crystal & functional & freeze-out temperature [K] \\
\hline
GaP containing 5×10¹⁶ magnesium atoms/cm³ at a strain of +0.4% & effective-mass theory with HSE06 parameters and dopant level, in ionisation statistics & 144 \\
GaAs (dopant: Si, doping level: 1.8×10¹⁴/cm³, strain: +0.3%) & effective-mass theory with HSE06 parameters and dopant level, in ionisation statistics & 45.6 \\
1×10¹³ cm⁻³ Ge-doped GaAs with +0.3% lattice strain & effective-mass theory with HSE06 parameters and dopant level, in ionisation statistics & 36.9 \\